Computed values

unsupported 6-cation-layer (011) slab cleaved from ferroelectric o-ZrO2 (Pca21), polarized along c, with OH⁻ and H⁺ bound to the positive and negative surfaces respectively, each at a coverage of 1 per 38 Å² by r²SCAN+rVV10 (remark: not checked against measurements; the bare film is only metastable) → reaction energy relative to the bare film per pair of charges added to the surfaces, with uptake of H2O (negative if favorable) -3.148 eV